Simulation summary

crystal	system	theory	quadrupolar coupling constant CQ for nitrogen-14 [MHz]	spin density integrated over the atom's Voronoi cell [electrons]
w-aluminum nitride	Al-site Y complexed with Al-site Zn, charge +1, spin 1, about C1 symmetry, nucleus: N with 3 Al at 1.91 Å and 1 Zn at 2.19 Å, 3.31 Å from the atom with the most spin	r2SCAN on HSE06 geometries	4.53	0.487
hexagonal gallium(III) nitride	Ga-site Ge complexed with interstitial N, charge +1, spin 1/2, about C1 symmetry, nucleus: N with 1 N at 1.33 Å, 1 Ge at 1.80 Å and 1 Ga at 1.91 Å, part of the defect, 1.33 Å from the atom with the most spin	r2SCAN on HSE06 geometries	-4.42	0.279
cubic boron nitride	B-site vacancy complexed with a H interstitial defect, charge 0, spin 1, about C3v symmetry, nucleus: N with 4 B at 1.56 to 1.58 Å, 2.45 Å from the atom with the most spin, mean of 3 alike	r2SCAN on HSE06 geometries	0.16	0.036